Within DD-r2SCAN, the Mg-Hf pair ($\mathrm{Mg_{Si}}$–$\mathrm{Hf_{Si}}$) in beta-silicon nitride (net spin 0 μB at charge 0 and 1 μB at charge -1) (remark: one vibration describes it poorly; such values missed their lab check) is found to have an effective vibrational quantum ħΩ at charge 0 along the generalized coordinate Q between charge states 0 and -1 of 83 meV, a Huang–Rhys factor for lattice relaxation after the charge-state change 0 → -1, evaluated in charge state -1 of 100, an effective vibrational quantum ħΩ at charge -1 along the generalized coordinate Q between charge states 0 and -1 of 35 meV and an emission linewidth at 0 K for electron capture by the 0 charge state of 0.68 eV. Within r2SCAN, the N-As pair ($\mathrm{N_{i}}$–$\mathrm{As_{Si}}$) in silicon (net spin 1 μB at charge +1 and 0 μB at charge 0) (remark: one charge is never the lowest (negative U); one charge would lose its carrier to a band; such values missed their lab check) is found to have an effective vibrational quantum ħΩ at charge +1 along the generalized coordinate Q between charge states +1 and 0 of 18 meV, a reorganisation energy λ for q = 0, starting at the q = +1 equilibrium geometry of 0.38 eV, a Huang–Rhys factor for lattice relaxation after the charge-state change +1 → 0, evaluated in charge state 0 of 12, an effective vibrational quantum ħΩ at charge 0 along the generalized coordinate Q between charge states +1 and 0 of 30 meV and an emission linewidth at 0 K for electron capture by the +1 charge state of 0.21 eV.